Simulation summary

In experiments on CdSnO3 (perovskite structure, Pnma), the longitudinal speed of sound is 6.33 km/s (polycrystal) and the transverse speed of sound is 3.38 km/s (polycrystal). When CdSnO₃ (cadmium metastannate) [R3c] is calculated with DFT-PBEsol, the C33 is 195.2 GPa, the C44 is 71.87 GPa, the highest zone-center phonon frequency of the computed cell is 675.6 1/cm, the Hill-averaged Poisson ratio is 0.308, the longitudinal sound velocity vl (polycrystalline) is 5.903 km s⁻¹ and the polycrystalline transverse sound velocity is 3.109 km s⁻¹.
We ran HSE03 on MgCuP [P63/mmc] and found that its C33 is 108.6 GPa, its C44 is 15.67 GPa and its Hill-averaged Poisson ratio is 0.354.
We ran DFT-PBEsol on LaMnRuP₂ [I4̄m2] and found that its C33 is 110.2 GPa, its C44 is 89.04 GPa, its Hill-averaged Poisson ratio is 0.237, its longitudinal sound velocity vl (polycrystalline) is 5.566 km s⁻¹, its polycrystalline transverse sound velocity is 3.267 km s⁻¹ and its elastic-constant Debye temperature TD is 426.5 K.
When MgTaOs₂ [P4/mmm] is calculated with DFT-PBEsol, the C33 is 272.6 GPa, the C44 is 103.9 GPa, the Hill-averaged Poisson ratio is 0.286, the longitudinal sound velocity vl (polycrystalline) is 4.688 km s⁻¹, the polycrystalline transverse sound velocity is 2.565 km s⁻¹ and the elastic-constant Debye temperature TD is 343.1 K.
We ran DFT-PBEsol on SrAg₅In [I4̄m2] and found that its C33 is 143.0 GPa, its C44 is 16.06 GPa, its Hill-averaged Poisson ratio is 0.363, its longitudinal sound velocity vl (polycrystalline) is 3.546 km s⁻¹, its polycrystalline transverse sound velocity is 1.646 km s⁻¹ and its elastic-constant Debye temperature TD is 202.5 K.
We ran DFT-PBEsol on LaIr₂GaGe [P4/nmm] and found that its C33 is 221.7 GPa, its C44 is 54.24 GPa, its Hill-averaged Poisson ratio is 0.371, its longitudinal sound velocity vl (polycrystalline) is 4.261 km s⁻¹, its polycrystalline transverse sound velocity is 1.931 km s⁻¹ and its elastic-constant Debye temperature TD is 245.7 K.
When Pd4Bi3 [I4/mmm] is calculated with DFT-r2SCAN, the C33 is 152.2 GPa, the C44 is 19.34 GPa, the Hill-averaged Poisson ratio is 0.404, the longitudinal sound velocity vl (polycrystalline) is 3.340 km s⁻¹, the polycrystalline transverse sound velocity is 1.339 km s⁻¹ and the elastic-constant Debye temperature TD is 166.0 K.
We ran DFT-PBEsol on La3IrPd2Sn3 [P-62m] and found that its C33 is 166.6 GPa, its C44 is 52.92 GPa, its Hill-averaged Poisson ratio is 0.299, its longitudinal sound velocity vl (polycrystalline) is 4.156 km s⁻¹, its polycrystalline transverse sound velocity is 2.227 km s⁻¹ and its elastic-constant Debye temperature TD is 260.7 K.